Calculated properties

PdBr$_{2}$ (No. 15) by r2SCAN+rVV10 → net magnetic moment 0.0 μB/atom
Sr$_{4}$FeOS$_{4}$ (No. 166) by r²SCAN → volume 24 Å³/atom
SrYCuTe3 (Cmcm) by r2SCAN+rVV10 → volume 29 Å³/atom
K$_{4}$TeI$_{2}$ (No. 91) by r2SCAN+rVV10 → formation energy -1.4 eV/atom
Ti$_{3}$CoOsCu (No. 156) by r²SCAN → formation energy -0.4 eV/atom
WMo3O8 (P1) by r²SCAN → shear modulus 114 GPa, Young's modulus 296 GPa
Ba2FeSbO6 (P3m1) by r²SCAN → density 6.53 g/cm³, energy above competing phases 18 meV/atom, cohesive energy 5.17 eV/atom
VKrF$_{4}$ (No. 127) by r2SCAN+rVV10 → net magnetic moment 0.0 μB/atom
KCuI2 (C2/m) by r2SCAN+rVV10 → net magnetic moment 0.0 μB/atom
Cs$_{2}$K$_{2}$AuBi (No. 31) by r2SCAN+rVV10 → net magnetic moment 0.0 μB/atom
MgNiAl$_{2}$ (No. 63) by r²SCAN → density 3.66 g/cm³, energy above competing phases 35 meV/atom, cohesive energy 3.76 eV/atom, states at Fermi level 0.33 per eV per atom
CuWO$_{4}$ (No. 2) by GGA-PBE → formation energy -1.6 eV/atom; vs expt.: formation enthalpy = -1105 kJ/mol (298 K)
BiGaO$_{3}$ (No. 8), compare: mixture by LDA → volume in LDA 12.43 Å³ per atom, formation energy in LDA -1.825 eV per atom
RbInSn$_{2}$Se$_{6}$ (No. 193) by HSE → theoretical band gap 1.7 eV
U3Ni3Sb4 (I-43d) by r2SCAN+rVV10 → density 11.05 g/cm³, energy above competing phases -109 meV/atom, cohesive energy 5.02 eV/atom
PtF2 (Pbca) by r²SCAN → shear modulus 23 GPa, Young's modulus 65 GPa
LiAgO$_{2}$ (No. 44) by r2SCAN+rVV10 → net magnetic moment 0.0 μB/atom
ThCo$_{11}$ (No. 141) by r²SCAN → density 9.73 g/cm³, energy above competing phases -23 meV/atom, cohesive energy 4.90 eV/atom, states at Fermi level 0.55 per eV per atom
Cs$_{2}$CrBr$_{4}$ (No. 139) by r2SCAN+U → density 3.44 g/cm³, energy above competing phases 24 meV/atom
Rb2CrF4 (P21/c) by r2SCAN+U (remark: the magnetic order is undecided) → largest atomic moment 3.03 μB, magnetisation 0.35 T, lead of parallel spins over the best other order 0.0 meV per magnetic atom
AgBi2O2I3 (I4/mmm) by r2SCAN+rVV10 → shear modulus 19 GPa, Young's modulus 49 GPa
UCo$_{4}$B$_{4}$ (No. 137) by GGA-PBE → formation energy -0.4 eV/atom
RaSn$_{2}$ (No. 164) by r²SCAN → volume 41 Å³/atom
MnNiCuSi (No. 216) by r²SCAN → volume 12 Å³/atom
H30Si14C6O25 (R-3) by r2SCAN+rVV10 → net magnetic moment 0.0 μB/atom
Ti$_{2}$FeSi$_{2}$ (No. 127) by r²SCAN → net magnetic moment 0.0 μB/atom
Hg3TeS2 (C2) by r2SCAN+rVV10 → volume 26 Å³/atom
Cu$_{2}$B$_{2}$CS$_{2}$ (No. 87), without spin polarization by GGA-PBE → shear modulus 16 GPa, Young's modulus 44 GPa
LiCuMnF$_{6}$ (No. 102) by r²SCAN → net magnetic moment 0.0 μB/atom
Ti$_{2}$N$_{2}$ICl (No. 13) by r2SCAN+rVV10 → volume 20 Å³/atom
K4RhO4 (I4/m) by r²SCAN → formation energy -1.3 eV/atom
RbSrTiNbO$_{6}$ (No. 6) by r²SCAN → density 5.30 g/cm³, energy above competing phases 25 meV/atom, cohesive energy 6.14 eV/atom